Simulation summary

Calculations on Ru(CO)$_5$ adsorbed on Ru(0001) already carrying 5.0 O adatoms per square nanometre (simulation cell of 1.59 nm² in the surface plane) with RPBE//rev-vdW-DF2 (remark: the same calculation in rev-vdW-DF2 missed its lab check on clean surfaces; a ligand is bound by another atom than usual; an adsorbed state may be short-lived; it may split as it lands) yield a coverage-induced change in adsorption energy from the clean surface (positive if weaker) of 1.04 eV. Calculations on a molybdenum atom occupying a zirconium lattice site in monoclinic ZrO$_2$ (charge +1, spin 1/2, about C1 symmetry, nucleus: O with 1 Mo at 2.03 Å and 3 Zr at 2.20 to 2.33 Å, 2.03 Å from the atom with the most spin) with r²SCAN on HSE06 geometries yield a quadrupolar coupling constant χ of oxygen-17 of -2.64 MHz and a N↑ − N↓ in the atom's Voronoi cell of 0.017 electrons. With HSE06, we obtain for the gallium–hydrogen complex ($\mathrm{Ga_{Hf}}$–$\mathrm{H_{i}}$) in HfZrO$_4$ in #7 (polar orthorhombic phase, Hf and Zr in alternate (001) planes, charge +1, spin 1/2, about C1 symmetry, nucleus: H with 1 O at 0.98 Å and 1 Zr at 2.42 Å, part of the defect, 3.43 Å from the atom with the most spin) (remark: a lower, rearranged state exists) a ¹H A-tensor principal component of least magnitude of -0.62 MHz, a ¹H hyperfine parameter A$_2$ (principal values ordered by magnitude) of -2.48 MHz and a ¹H HFC A$_{zz}$ (principal value of largest magnitude) of 3.29 MHz. With PBEsol, we obtain for one Mn adatom on strained Ta(110) (ε$_{xx}$ = ε$_{yy}$ = +3%) (remark: the same calculation in r2SCAN+rVV10 missed its lab check on metal adatoms) an adsorption energy relative to the free atom (negative = bound) of -3.836 eV. Calculations on the gas-phase reaction MoO2(acac)2 + C6H5OH → MoO2(OC6H5)(acac) + Hacac (second reactant: a molecular model of a phenolic hydroxyl; surface modeled: an oxidised carbon mask, or a resist; Hacac: acetylacetone (enol), acac: acetylacetonate) with PW6B95-D3(BJ)//ωB97X-D3(BJ) (remark: not checked against measurements) yield a heat of reaction ΔH at 298 K of 20.4 kJ mol⁻¹. With HSE06 ΔSCF on r²SCAN geometries, we obtain for the boron–potassium complex ($\mathrm{B_{Si}}$–$\mathrm{K_{i}}$) in low quartz (SiO$_2$) (charge 0, atom: B with 4 O at 1.43 to 1.53 Å, part of the defect) (remark: such values missed their lab check, which had only other elements) a B 1s core-level shift with respect to B_Si in the -1 charge state of 1.14 eV. Calculations on C$_2$H$_4$ on free-standing single-layer h-BN (undissociated, 0.74 molecules/nm²) with rev-vdW-DF2//r²SCAN+rVV10 (remark: not checked against measurements) yield a ΔE$_{ads}$ (negative means binding) of -0.18 eV. Calculations on a kink in the A-type step on the (111) surface of Co in #225 (from the unreconstructed (9 7 13) vicinal surface, kink spacing 6.1 Å, terrace width 8.2 Å) with PBEsol yield a drop in kink creation energy on geometry optimisation of 31 meV and a total coordination deficit per kink relative to the straight step (r$_{cut}$ = 2.94 Å) of 1. Calculations on 4H-SiC (P63mc) with Mg on 1.56% of the C sites (7.6×10²⁰ cm⁻³) (periodic array of neutral dopants, site beside 4 Si (hexagonal), at the undoped r2SCAN lattice, site symmetry m, no spin-orbit coupling) with LAK on r²SCAN geometries (remark: not checked against measurements; another form is close in energy, and other methods may prefer it) yield a fraction of the conduction band edge state on magnesium of 0.8 % and a spin splitting at the bottom of the conduction band (E$_{minority}$ − E$_{majority}$) of 0.067 eV. With r2SCAN, we obtain for an O atom (bonded to 4 In; 2.60 Å from the defect) at an O vacancy holding two H (charge +2; as one H on metal and a hydroxyl; the missing O was bonded to 4 In; nearest metals In at 2.1 Å, In at 2.2 Å, In at 2.5 Å, In at 2.6 Å and Ga at 3.6 Å) in amorphous ternary oxide containing indium and gallium in a mole ratio of 2 to 1 (remark: not checked against measurements; a learned potential made the glass; without the cell's charged background, about 0.2 eV higher per unit of positive charge; with the core hole its sign may differ) an initial-state O 1s core-level binding energy shift relative to the O average in the defect-free film of -0.04 eV and a change in the atom's initial-state O 1s binding energy on introducing the defect of 0.23 eV. Calculations on Be-doped AlP (F-43m, 6.25% of Al sites substituted, 1.5×10²¹ cm⁻³) (neutral dopants arranged periodically, fixed undoped r2SCAN cell, without spin-orbit interaction) with LAK on r²SCAN geometries (remark: not checked against measurements) yield a carrier group velocity at the Fermi surface divided by that of the pristine host band, corrected for the array's zone folding of 1.01, a Bloch character of the unfolded band at the Fermi energy of 90 %, a Be character of the band at the Fermi surface of 2.6 % and a contribution of the replaced host atom to the band at the Fermi surface before doping of 1.1 %. With harmonic transition-state theory on RPBE//rev-vdW-DF2, we obtain for the reaction HI* → H* + I* on Si-terminated NbSi2(10-12) precovered with 9.8 Si per nm² (1.53 nm² cell) (remark: an adsorbed state may be short-lived; no saddle, as the path falls straight to the products; the reactant is unbound in this method, so this means little) a decadic logarithm of the forward rate coefficient in s⁻¹ at 200 °C of 13.0, a decadic logarithm of the forward rate coefficient in s⁻¹ at 300 °C of 13.1 and a decadic logarithm of the forward rate coefficient in s⁻¹ at 400 °C of 13.1. Calculations on Mg on Al's site next to Ti on Al's site in wurtzite AlN in P63mc (charge -1, spin 1/2, about Cs symmetry, nucleus: Ti with 4 N at 1.90 to 2.09 Å, part of the defect and with the most spin) with HSE06 (remark: transition-metal guests' couplings missed their lab check; much of the isotropic part may be the PAW potential's error; the orbital term is left out, and may be large) yield a ⁴⁷Ti isotropic hyperfine coupling constant of 38.6 MHz. Calculations on an In atom (in C2H6In; bonded to 2 C, and to As of the surface) of the adsorbed product of the step InMe3 → InMe2* + Me* on bare InAs(110) surface (adsorbed at an areal density of 0.64/nm²) with r²SCAN+rVV10 (remark: the product may have lower forms) yield an In–C bond length of 2.17 Å, an adsorbate–surface In–As bond length of 2.61 Å and a vertical distance above the highest heavy atom of the adsorbate-free surface of 1.2 Å. Calculations on W(CH3)(CH) adsorbed on W(110) with rev-vdW-DF2 (remark: this method missed its lab check) yield an E$_{form}$ (ref. W(s), CH$_4$(g), H$_2$(g)) of 1.15 eV. With PBEsol ΔSCF on r²SCAN+rVV10 geometries, we obtain for an F atom (bonded to Ta, and to 2 Mo of the surface) of intact adsorbed TaF5 on clean Mo(110) (adsorbed at an areal density of 0.89/nm²) (remark: its lab check passed, but had no case like this; partly dissociated, with a bond stretched by over 18%) a F 1s core-level binding energy relative to E$_F$ (calibrated against one experimental peak) of 684.52 eV. With PBEsol, we obtain for the band of the Al-O stretch of O bonded to Al and two Zn (one mode per cell) at the reacting site after the step O-AlCl2* + H2O → O-AlCl(OH)* + HCl (earlier: AlCl3 monomer binds at O-H and loses Cl as HCl) on amorphous InGaZnO$_4$ surface carrying 6.9 × 10¹⁴ OH/cm² (lateral cell size 1.2 nm²) (remark: not checked against measurements; one small patch, and a learned potential made the glass; the product may have lower forms) an IR intensity per cell from the dynamic dipole normal to the surface of 96 km/mol. With LAK on r²SCAN geometries, we obtain for an O atom (bonded to 1 In and 2 Ga; 2.78 Å from the defect) at an O vacancy (charge 0; the missing O was bonded to 1 In and 2 Ga; nearest metals Ga at 1.4 Å, In at 1.7 Å, Ga at 2.6 Å, Ga at 3.5 Å and Ga at 3.5 Å) in amorphous ternary oxide containing indium and gallium in a mole ratio of 1 to 5 (remark: such values missed their lab check; a learned potential made the glass; includes a lasting rearrangement of the glass) a C_Q(¹⁷O) of 5.23 MHz. Calculations on O vacancy with 2 added H atoms near the amorphous HfO$_2$/amorphous SiO$_2$ interface (within non-crystalline HfO$_2$, 2.7 Å from interface no. 1) with r2SCAN (remark: one site in one model; a metastable level in HSE06; the same calculation in HSE06 missed its lab check) yield a thermodynamic charge-state transition energy (+1/0) measured from the valence band top of amorphous HfO$_2$ of 1.88 eV. With HSE06 ΔSCF on r²SCAN+rVV10 geometries, we obtain for a C atom (in C4H10Ga; bonded to 3 H and C; 2.2 Å above the adsorbate-free surface's top heavy atom) of the adsorbed product of the step GaEt3 → GaEt2* + Et* on bare monoclinic-phase HfO$_2$ ($\bar{1}$11) substrate (adsorbed at an areal density of 0.76/nm²) (remark: not checked against measurements; the product may have lower forms) a ΔBE(C 1s) vs. C bonded to 3 H and C in GaEt3(g) of -0.65 eV. With HSE06 on r²SCAN geometries, we obtain for P on N's site at the threading edge (a-type) dislocation in GaN in P63mc (Burgers vector 1/3⟨11-20⟩, line along [0001], glide plane (1-100), core structure: 8 ring, one defect per 10.4 Å of line) (remark: not checked against measurements) a most stable charge state at the dislocation core with the Fermi level at mid-gap of 0.00 e, a stable q (bulk site, E$_F$ − E$_V$ = E$_g$/2) of 0.00 e, a Fermi level above the bulk VBM at which the defect at the core changes between charge states +2 and 0 of 1.36 eV, a Fermi level above the bulk VBM at which the defect at the core changes between charge states 0 and -2 of 2.56 eV and a Fermi level above the bulk VBM at which the defect in the bulk changes between charge states +1 and 0 of 0.04 eV. With r2SCAN, we obtain for P trapped at a vacancy of Si in CoSi in P213 (P next to 7 Co and 6 Si, including the vacancy's formation, P taken from PH3 with release of H2, removed Si referred to the pure element) (remark: not checked against measurements) an E$_{sol}$ (no ZPE) of 0.53 eV and a heat of solution with zero-point correction of 0.35 eV. With harmonic transition-state theory on r²SCAN+rVV10//rev-vdW-DF2, we obtain for the reaction Rh(Cp)* + H* → Rh* + CpH* on Rh(211) (remark: the same calculation in rev-vdW-DF2 missed its lab check on barriers; an adsorbate's ring lies on the surface, and has nearly left its metal; only an estimate, as no saddle converged; the slab's lower magnetic state isn't used) a log10 of the forward rate constant in s⁻¹ at 200 °C, per site at unit coverages of 2.8, a log10 of the forward rate constant in s⁻¹ at 300 °C, per site at unit coverages of 4.5 and a log10 of the forward rate constant in s⁻¹ at 400 °C, per site at unit coverages of 5.8. Calculations on the aqueous cleavage of the Si-N bond of Si(OPO(OH)2)(OH)2-NHSiH3 (a cluster model of nitride in phosphoric acid) by OH⁻ with N(CH3)4⁺ (associative mechanism, 3 additional explicit waters, preformed etchant complex at 1 mol/L) with PBE0-D3(BJ)/SMD//B3LYP-D4 (remark: this method missed its lab check; the change with temperature is unreliable; ωB97M-V's Si-N barriers are far below those from measured etch rates) yield a log10 of the Eyring rate constant per bond (s⁻¹) at 80 °C and 1 M preassociated etchant of 3.1. Calculations on splitting of chemisorbed AlHCl$_2$ into adsorbed AlHCl and a chlorine adatom on Al-terminated Ni$_2$Al$_3$(10$\bar{1}$1) with RPBE//rev-vdW-DF2 (remark: this method puts whole depositions too far uphill) yield a reaction energy for separately adsorbed reactants and products of -0.31 eV. Calculations on the ligand transfer F* + SnCl4 → Cl* + SnFCl3, which hands Cl to a top Hf atom (originally bonded to 6 F) on HfF$_4$ (100) surface (lateral cell area of 1.52 nm²) with r²SCAN+rVV10 yield a ZPE correction to the activation energy from the adsorbed state of 0.00 eV, a ZPE(TS) − ZPE(separated reactants) of 0.03 eV, a ZPE correction to E$_{ads}$ before reaction of 0.03 eV and a change in zero-point energy from the separated reactants to the separated products of 0.00 eV. With HSE06, we obtain for an As dangling bond (backed by one Al, one Ga and one In) with Se in place of the As near the interface of Al2O3 on As-terminated In0.5Ga0.5As(001) (d = 1.1 Å into In$_{0.5}$Ga$_{0.5}$As, interface 1: upper As-term. In$_{0.5}$Ga$_{0.5}$As(001)/Al$_2$O$_3$) (remark: one site in one model; not checked against measurements) a passivation reaction energy (negative if exothermic) exchanging atoms with trigonal Se and grey As (Fermi level at mid-gap of In0.5Ga0.5As) of -1.00 eV. Calculations on a cerium atom occupying an indium lattice site in InAlP$_2$ in #115 with G0W0 from r²SCAN + r²SCAN relaxation energies (remark: less sure for a partly filled d or f shell; a doubtful quasiparticle; not converged with the cell's size; not checked against measurements) yield a (0/+1) defect level above the top of the valence band of 0.46 eV. Calculations on the reaction N-AlEt2* + NH3 + NH3 → N-AlEt(NH2)* + C2H6 + NH3 (co-reactant's ligand exchange; following N-H* + AlEt3 → N-AlEt2* + C2H6; the grafted Al is bonded to one N and two NH2 of the surface) on β-phase Si$_3$N$_4$(0001) at coverages of 6.0 NH$_2$ nm⁻² and 6.0 NH nm⁻² (periodic cell with a 1.50 nm² cross section) with r²SCAN+rVV10 (remark: not checked against measurements) yield a net energy change from isolated reactants to isolated products of -0.58 eV, a final-state energy with the by-product desorbed, referenced to the isolated reactants (best site found) of -1.26 eV, an energy change on going from infinitely separated reactants to surface-bound products, before any desorb of -1.16 eV and an energy of desorption of both gaseous products of 0.58 eV. With HSE06 at r²SCAN's lattice, we obtain for the hydrogen interstitial in CaF$_2$ in #225 (charge +1, D2h symmetry, local vibrational mode: the 2nd highest of 3, a bend or wag of H across its bonds to F and F) a vibrational frequency in the harmonic approximation of 1654 cm^-1. Calculations on one CO2 molecule in borosilicate glass with an atomic ratio B:Si = 4:15 (modeled as Si$_{30}$B$_8$O$_{72}$) (energetically preferred site in one glass model, centered 2.96 Å from the nearest atom of the unperturbed network, closest approach O–B at 2.79 Å, guest at rest) with r²SCAN+rVV10 (remark: the glass is a bond-switching model) yield a rigid-host harmonic ω$_{max}$ of the guest of 2410 cm^-1, a 2nd highest harmonic frequency of the guest (host atoms fixed) of 1360 cm^-1, a 3rd highest harmonic normal-mode frequency of the gas species with the glass network fixed of 640 cm^-1, a rigid-host harmonic frequency ω of guest mode 4 (in descending order of frequency) of 630 cm^-1, a rigid-host harmonic frequency ω of guest mode 5 (in descending order of frequency) of 110 cm^-1 and a rigid-host harmonic frequency ω of guest mode 6 (in descending order of frequency) of 90 cm^-1. Calculations on a freestanding 1.11 nm (001) film of NiSi in #62 (16-atomic-layer slab, both surfaces Si-terminated, unrelaxed spacing of 0.59 Å to the subsurface Ni layer, ordered F adlayer (5.9 atoms/nm²) on the top surface, T = 300 K, transport along [010]) with r2SCAN (remark: not checked against measurements) yield a ballistic conductance per unit width for a Fermi level shift of -0.2 eV of 7.50 G₀/nm, a ballistic conductance per unit width for a Fermi level shift of -0.1 eV of 8.12 G₀/nm, a ballistic conductance per unit width for a Fermi level shift of +0.1 eV of 7.83 G₀/nm and a ballistic conductance per unit width for a Fermi level shift of +0.2 eV of 7.43 G₀/nm.